Computed values

MgSc2O4 in Fd-3m, (100) surface plane / r²SCAN (remark: on (100), next to Mg and O) / barrier to splitting gaseous H2 in r2SCAN 0.31 eV / barrier to splitting adsorbed H2 in r2SCAN 0.44 eV / transition-state energy for splitting H2 in r2SCAN 0.31 eV / energy of H2's fragments side by side in r2SCAN 0.09 eV
Mg2Sc3S5 in I4/mmm / r2SCAN+rVV10 / density 3.26 g/cm³ / energy above competing phases 23 meV/atom / cohesive energy 5.12 eV/atom / states at Fermi level 0.31 per eV per atom